## Ag6GaSb (Pmm2), uniaxially strained by -0.75% along [100]
PBE+D4 results
electronic DOS in a window of about ±0.2 eV centered on the Fermi energy: 0.291 states/eV per atom

## B2 TiRu (Pm-3m)
PW91 results
electronic DOS in a window of about ±0.2 eV centered on the Fermi energy: 0.264 states/eV per atom
avg. Fermi velocity vF: 6.986 10⁵ m/s

## LaAgSb2 (P4/nmm), -1.2% biaxial strain in the (100) plane
GGA-PBEsol results
remark: doubtful
electronic DOS in a window of about ±0.2 eV centered on the Fermi energy: 0.287 states/eV per atom

## BiFeO3 (R3c), without spin polarization
GGA-PBEsol results
electronic DOS in a window of about ±0.2 eV centered on the Fermi energy: 1.028 states/eV per atom
energy difference E − E(FM start): 320.1 meV per Fe atom

## Ga4SbP4As (R3m)
GGA-PBEsol results
electronic DOS in a window of about ±0.2 eV centered on the Fermi energy: 0.300 states/eV per atom

## FeNiB (Fmmm), +3% strain along [001], no Poisson relaxation
GGA-PBE results
electronic DOS in a window of about ±0.2 eV centered on the Fermi energy: 0.776 states/eV per atom
spin polarization P close to the Fermi level: -15.16 %
highest spin magnetic moment among all atomic sites: 1.835 μB

## BaTi3O6 (P4/mmm)
GGA-PBE results
remark: doubtful
electronic DOS in a window of about ±0.2 eV centered on the Fermi energy: 0.514 states/eV per atom
spin polarization P close to the Fermi level: 72.46 %
highest spin magnetic moment among all atomic sites: 1.440 μB

## hexagonal BaVSe3, without spin polarization
GGA-PBE results
electronic DOS in a window of about ±0.2 eV centered on the Fermi energy: 0.990 states/eV per atom
energy relative to the solution obtained from ferromagnetic initial spins: 118.3 meV per V atom

## CuZn (Pm-3m), in the AuZn lattice
r²SCAN results
electronic DOS in a window of about ±0.2 eV centered on the Fermi energy: 0.271 states/eV per atom
avg. Fermi velocity vF: 12.97 10⁵ m/s

## Fe3CoNi2 (C2/m)
GGA-PBE results
electronic DOS in a window of about ±0.2 eV centered on the Fermi energy: 0.880 states/eV per atom
spin polarization P close to the Fermi level: -59.89 %
highest spin magnetic moment among all atomic sites: 2.631 μB

## HfZrBi2Br2, sheet, strained +1.5% along both in-plane axes
DFT-LDA results
electronic DOS in a window of about ±0.2 eV centered on the Fermi energy: 0.515 states/eV per atom

## body-centered cubic Ta
LDA+SOC results
electronic DOS in a window of about ±0.2 eV centered on the Fermi energy: 1.432 states/eV per atom
avg. Fermi velocity vF: 5.691 10⁵ m/s

## PtNi3Si4 (Pm)
GGA-PBE results
electronic DOS in a window of about ±0.2 eV centered on the Fermi energy: 0.288 states/eV per atom

## TiTaN (Cmmm), shear strain of +1.8% between the [100] and [001] directions
GGA-PBEsol results
electronic DOS in a window of about ±0.2 eV centered on the Fermi energy: 0.551 states/eV per atom

## CuSnO2, sheet, +0.8% biaxial strain in its plane
GGA-PBE results
electronic DOS in a window of about ±0.2 eV centered on the Fermi energy: 0.234 states/eV per atom

## SiSn (Cm), biaxial ε∥ = -0.75%, (001) plane
GGA-PBEsol results
electronic DOS in a window of about ±0.2 eV centered on the Fermi energy: 0.081 states/eV per atom
E(ε) − E(0): 1.103 meV per atom
average in-plane normal stress (+ tensile, − compressive): -0.862 GPa

## WPtS2Se2 (C2/m)
rev-vdW-DF2 results
electronic DOS in a window of about ±0.2 eV centered on the Fermi energy: 0.484 states/eV per atom

## ZrReS3Te (P3m1), in the MoReS3Te lattice
PBE+D3(BJ) results
electronic DOS in a window of about ±0.2 eV centered on the Fermi energy: 0.971 states/eV per atom

## AgGaC (F-43m)
WC results
electronic DOS in a window of about ±0.2 eV centered on the Fermi energy: 0.189 states/eV per atom
avg. Fermi velocity vF: 6.228 10⁵ m/s

## BaSrHfTaO6 (F-43m)
r2SCAN+rVV10 results
electronic DOS in a window of about ±0.2 eV centered on the Fermi energy: 0.207 states/eV per atom

## Ti2Ru4PtAl3 (R3m), -1.5% uniaxial strain along [0001]
r2SCAN+rVV10 results
electronic DOS in a window of about ±0.2 eV centered on the Fermi energy: 0.321 states/eV per atom
E(ε) − E(0): 3.104 meV per atom
σ (uniaxial, tension positive): -4.777 GPa

## AuSbSSe (Amm2)
SCAN results
electronic DOS in a window of about ±0.2 eV centered on the Fermi energy: 0.228 states/eV per atom
avg. Fermi velocity vF: 8.863 10⁵ m/s

## HfVN2 (P-6m2)
PW91+SOC results
electronic DOS in a window of about ±0.2 eV centered on the Fermi energy: 0.440 states/eV per atom
avg. Fermi velocity vF: 3.262 10⁵ m/s

## simple cubic Se (Pm-3m), 4.5 GPa
r²SCAN results
electronic DOS in a window of about ±0.2 eV centered on the Fermi energy: 0.429 states/eV per atom
avg. Fermi velocity vF: 17.39 10⁵ m/s

## Nb3WS4Se4, sheet, +1% in-plane uniaxial strain perpendicular to the shortest lattice vector
DFT-LDA results
electronic DOS in a window of about ±0.2 eV centered on the Fermi energy: 0.623 states/eV per atom
E(ε) − E(0): 0.834 meV per atom
uniaxial stress as force per unit width (positive for tension): 1.020 N/m

## GaAlNAs (R3m)
LDA (VWN) results
electronic DOS in a window of about ±0.2 eV centered on the Fermi energy: 0.133 states/eV per atom

## NiAl2 (Immm)
LAK results
electronic DOS in a window of about ±0.2 eV centered on the Fermi energy: 0.264 states/eV per atom
avg. Fermi velocity vF: 7.499 10⁵ m/s

## ZrAl (R-3m), in the TiAl lattice
GGA-PBE results
electronic DOS in a window of about ±0.2 eV centered on the Fermi energy: 0.815 states/eV per atom
avg. Fermi velocity vF: 5.037 10⁵ m/s

## Sn (I-43d)
AM05 results
electronic DOS in a window of about ±0.2 eV centered on the Fermi energy: 0.587 states/eV per atom

## hexagonal MnNiGe, uniaxially strained by -1.5% along [1-100]
GGA-PBE results
electronic DOS in a window of about ±0.2 eV centered on the Fermi energy: 0.704 states/eV per atom
spin polarization P close to the Fermi level: -18.05 %
highest spin magnetic moment among all atomic sites: 2.875 μB
E(ε) − E(0): 2.023 meV per atom
σ (uniaxial, tension positive): -3.125 GPa

## PtPb2 (I4/mcm)
r²SCAN results
electronic DOS in a window of about ±0.2 eV centered on the Fermi energy: 0.485 states/eV per atom

## GePb8C (Imm2)
GGA-PBEsol results
electronic DOS in a window of about ±0.2 eV centered on the Fermi energy: 0.437 states/eV per atom